{"compound": "amorphous HfO2 layer between Pt(111) electrodes", "system": "interface (1)", "method": "r2SCAN", "remark": "one small model of the interface", "area-normalized count of Pt–Hf bonds linking electrode and oxide [per nm²]": 7.9, "mean Pt-Hf bond length across the electrode/oxide interface [Å]": 3.04, "area-normalized count of Pt–O bonds linking electrode and oxide [per nm²]": 5.9, "mean Pt-O bond length across the electrode/oxide interface [Å]": 2.11}